Computed values

crystal  space group  case  method  volume [Å³ per atom]
W2MoCrN4 (tungsten molybdenum chromium nitride)  P-3m1, No. 164  -  MACE-MPA-0 (machine-learned potential)  10
YSc7N8  P2/m  -  revPBE  12
Ru-Co-Cu-Al compound RuCoCu4Al6  P2/m, No. 10  at 6 GPa  MACE-MPA-0 (machine-learned potential)  13
SbGa4As5  I-4  -  GFN1-xTB (tight binding)  25